First-principles data

With LDA, we obtain for HgPbS2 in P-4m2 (remark: doubtful: the cell and its end members may not have kept one structure) an enthalpy of mixing ΔH_mix from the F-43m end members HgS and PbS of 25.95 meV/atom.